formula & symmetry & theory & result \\
\hline
Cu$_{2}$LiCsBr$_{4}$ & I222, orthorhombic & r2SCAN & lowest zone-center optical phonon frequency (negative if imaginary) 14.03 cm-1; mean clamped-ion dielectric constant 3.016; long-wavelength refractive index n$_{∞}$ averaged over polarisation directions 1.737 \\
In$_{3}$AsS$_{3}$ & Cm, monoclinic & r2SCAN & lowest zone-center optical phonon frequency (negative if imaginary) 34.28 cm-1 \\